Computed values

Calculations on MgGeAsP (I2_12_12_1, orthorhombic) with MACE-MPA-0 (machine-learned potential) yield an aggregate shear-wave velocity VS of 2.480 km/s and a Debye temperature from elastic constants of 288.5 K.

With DFT (PBEsol), we obtain for Sr2PbSnO6 (P21/c) an aggregate shear-wave velocity VS of 2.994 km/s and a Debye temperature from elastic constants of 413.2 K.